crystal, symmetry, system, theory, theoretical Eg [eV]
CoIr3Sb4Te4, "R3, no. 146", ε_biax = +1.2% in the (0001) plane, HSE03, 0.98